Calculated properties

- Tutton salt K₂Ni(SO₄)₂·6H₂O(10-2) slab, half a layer of H termination above half a layer of H and H, from the bulk band edges: HSE06 E_vac − E_CBM 0.85 eV
- ordered BaSe₀.₈S₀.₂(010) slab (Immm, No. 71), Ba₅Se₄S termination above Ba₅Se₄S, from the bulk band edges: r2SCAN+rVV10 E_vac − E_VBM 4.61 eV
- Ba₅Si₂N₆ (P2₁2₁2₁, No. 19), Siᵢ: r2SCAN with HSE06 band edges unpaired electron count at charge +4 0.00, unpaired electron count at charge +2 0.00, unpaired electron count at charge +1 1, unpaired electron count at charge 0 0.00
- YBO₂Se (Cmc2₁, No. 36), Zr_Y: r2SCAN with HSE06 band edges E_ZPL (hole capture, initial charge 0) 2.15 eV, relaxation energy for hole capture in charge state 0 0.56 eV, mean phonon energy ħω for hole capture at q = 0 46 meV, lower bound on the electron–phonon coupling strength (Huang–Rhys S) for hole capture at defect charge 0 12.1, classical barrier ΔEb for non-radiative hole capture in the 0 charge state 1.13 eV, PL band maximum ħω_max for radiative capture of a VBM hole in charge state 0 1.59 eV
- YZnPO (R-3m, No. 166), C_P: HSE06 (0/1-) acceptor level above the valence band 0.02 eV, (0/1-) acceptor level below the conduction band 2.02 eV
- Ba₂LaInSe₄(10-1) slab (P2/m, No. 10), half a layer of BaIn termination above Se: r2SCAN+rVV10 specific surface energy 0.60 J/m^2
- AgScSe₂ (P-3m1, No. 164), Seᵢ: r2SCAN with HSE06 band edges unpaired electron count at charge +1 1, unpaired electron count at charge 0 0.00, unpaired electron count at charge -2 0.00
- HgCd2Te3 (Cmc21), interstitial Te: r2SCAN+rVV10 with HSE06 band edges 0–0 transition energy for electron capture starting from charge state +1 0.79 eV, E_rel (e⁻ capture at q = +1) 0.30 eV, PL peak position for radiative electron capture by the +1 charge state 0.49 eV, emission linewidth at 300 K for electron capture by the +1 charge state 0.29 eV